magnesium mercury zinc telluride (MgHgZn₄Te₆) in P3m1 by GW (G₀W₀@r2SCAN) -> calculated direct gap E_g,dir 1.500 eV
lead zinc telluride (Pb₃ZnTe₄) in P4̄3m by r²SCAN (remark: doubtful: the gap is so narrow that the bands may be crossed or inverted) -> calculated direct gap E_g,dir 1.101 eV
GaAuSTe in Cc by DSH -> calculated direct gap E_g,dir 2.846 eV
calcium copper arsenide (CaCuAs) in P6̄2m by HSE06 -> calculated direct gap E_g,dir 0.252 eV